gas-phase ligand exchange Co(acac)2 + SiCl4 → Co(acac)Cl + SiCl3OC(CH3)(CHC(CH3)(O)), acac: acetylacetonate by ωB97X-D3(BJ) → r(Co–O) of the reacting bond in the first reactant 1.95 Å, Co–O Mayer bond order in the first reactant (reacting bond) 0.97, Hirshfeld atomic charge on cobalt in reactant 1 0.43 e, length of the reacting Si–Cl bond in the second reactant 2.02 Å, Mayer's bond order for the reacting silicon-chlorine bond in the second-listed reactant 1.25, Hirshfeld partial charge on the Si atom of the second reactant 0.34 e